Simulation summary

formula	case	method	remark	energy to move that N into the electrode [eV]
wurtzite Al0.67Sc0.33N(0001) thin-film capacitor with its top and bottom Rh(111) electrodes shorted together	8 cation planes thick, ordered alloy with zigzag chains of the rarer cation, fcc Rh strained to fit the film, abrupt single-domain model, polarized from bottom to top, with one N moved from the film's outermost layer into the electrode at the bottom interface, one per 83 Å², neutral cell	RPBE on r²SCAN+rVV10 geometries	not checked against measurements	2.47